## rhombohedral Ga2MgSe4 (space group R-3m), 600 K
r2SCAN+rVV10 results
median group velocity of heat-carrying phonons along the direction of highest thermal conductivity: 1.7 km s⁻¹
median lifetime of phonons carrying heat along the best-conducting direction: 7.2 ps

## orthorhombic CdLi2O4Si (space group Pnma), 300 K
r²SCAN results
median group velocity of heat-carrying phonons along the direction of highest thermal conductivity: 2.2 km s⁻¹
median lifetime of phonons carrying heat along the best-conducting direction: 16 ps

## rhombohedral P, 300 K
r2SCAN+rVV10 results
median group velocity of heat-carrying phonons along the direction of highest thermal conductivity: 2.9 km s⁻¹
median lifetime of phonons carrying heat along the best-conducting direction: 6.7 ps

## trigonal MnO6PdTe (space group P-31c), 300 K
r2SCAN+U results
median group velocity of heat-carrying phonons along the direction of highest thermal conductivity: 2.6 km s⁻¹
median lifetime of phonons carrying heat along the best-conducting direction: 15 ps

## orthorhombic K2O3Pb (space group Pnma), 300 K
r²SCAN results
median group velocity of heat-carrying phonons along the direction of highest thermal conductivity: 2.0 km s⁻¹
median lifetime of phonons carrying heat along the best-conducting direction: 3.2 ps

## hexagonal AsGaOSr (space group P6_3mc), 600 K
r²SCAN results
median group velocity vg of the heat carriers in the most thermally resistive direction: 1.7 km s⁻¹
median relaxation time of heat-carrying phonons along the lowest-κ direction: 8.2 ps

## trigonal Li2Nb2S3Se (space group P3m1), 300 K
r²SCAN results
median group velocity of heat-carrying phonons along the direction of highest thermal conductivity: 2.5 km s⁻¹
median lifetime of phonons carrying heat along the best-conducting direction: 10 ps

## monoclinic IrO6Y2 (space group P2_1/c), 300 K
r²SCAN results
median group velocity of heat-carrying phonons along the direction of highest thermal conductivity: 2.4 km s⁻¹
median lifetime of phonons carrying heat along the best-conducting direction: 14 ps